Within rVV10, hexagonal Li2Ca2SbBi (P-6m2) (remark: doubtful: the gap is so narrow that the bands may be inverted) is found to have a mh* (harmonic average over directions) of 0.141 m_e.
In2Si2O7 (C2/m) (-1% uniaxial strain along [001]) was studied in DD-PBE0, where its theoretical min. direct gap equals 6.190 eV.